Formula	Symmetry	Theory	Remark	Result	experiment
cubic LiHfPtTl	No. 216	PET-OMAD-S (machine-learned potential)	-	cell volume per atom 17.0 Å³/atom	-
monoclinic SnZn₃Se₂STe	No. 8	DFT (PBEsol)	without LO-TO splitting	highest Γ-point phonon frequency 286 cm-1	-
orthorhombic Sc₃SeP₂	No. 71	r2SCAN meta-GGA	-	formation energy per atom -1.83 eV per atom	-
trigonal antimony sulfobromide	No. 156	HSE06+D3(BJ)	-	theoretical direct gap Eg,dir 1.897 eV	SbSBr (Pnma): band gap = 2.2 eV (single crystal, photoconductivity spectrum)